Simulation summary

Task: estimate the PBE+D3(BJ) result for VSnSe<sub>4</sub> [P2/m, monoclinic].
Answer: formation energy per atom -0.45 eV/atom

Task: estimate the DFT (PBE) result for MoPd<sub>2</sub>NiGe<sub>2</sub> [P-4m2, tetragonal].
Answer: formation energy per atom -0.15 eV/atom

Q: What does MACE-MPA-0 (machine-learned potential) give for CrCoSn<sub>2</sub> [P2/m, monoclinic]?
A: The formation energy per atom is 0.08 eV/atom.

Q: What does optB88-vdW give for TiW2MoS8 [P3m1]?
A: The formation energy per atom is -1.13 eV/atom.

Task: estimate the DFT (PBE) result for calcium hydride [Fm-3m, cubic].
Answer: formation energy per atom -0.54 eV/atom
In the lab, CaH2 (Pnma) shows a formation enthalpy of -181.5 kJ/mol, or -0.627 eV/atom (single crystal, 298 K).

Q: What does MACE-MPA-0 (machine-learned potential) give for Ge<sub>3</sub>SnTi<sub>2</sub>O<sub>9</sub> [P4/mmm, tetragonal]?
A: The formation energy per atom is -1.76 eV/atom.

Q: What does PBE+D4 give for Ga<sub>5</sub>AlN<sub>4</sub>P<sub>2</sub> [P3m1, trigonal] (remark: doubtful: it includes the strain energy of another functional's geometry)?
A: The formation energy per atom is -0.45 eV/atom.

Task: estimate the DFT (PBEsol) result for Cs2CdZnO3 [Pc].
Answer: formation energy per atom -1.20 eV/atom

Q: What does RPBE give for ordered ZnS<sub>0.6</sub>Te<sub>0.4</sub> [I4/mmm, tetragonal] (remark: doubtful: it includes the strain energy of another functional's geometry)?
A: The formation energy per atom is -0.23 eV/atom.

Q: What does DFT (r2SCAN) give for PbSiCSn [P3m1, trigonal]?
A: The formation energy per atom is 0.76 eV/atom.

Q: What does WC give for CoCu<sub>2</sub> [P-3m1, trigonal]?
A: The formation energy per atom is 0.10 eV/atom.

Task: estimate the DFT (PBEsol) result for HgScPd2 [Fm-3m, cubic] (remark: doubtful: it includes the strain energy of another functional's geometry).
Answer: formation energy per atom -0.68 eV/atom